Simulation summary

Within AM05, V2Ga3 in P-1 (remark: doubtful: it includes the strain energy of another functional's geometry) is found to have an E_f of -0.2 eV/atom.
Within PBEsol, Ti3Ga4 in Immm, no. 71 is found to have an E_f of -0.4 eV/atom.
Within MACE-MPA-0 (machine-learned potential), Co2NiPd3 in P3m1, no. 156 is found to have an E_f of 0.1 eV/atom.
Within SCAN, Pt3Te2 in R32, no. 155 is found to have an E_f of -0.4 eV/atom.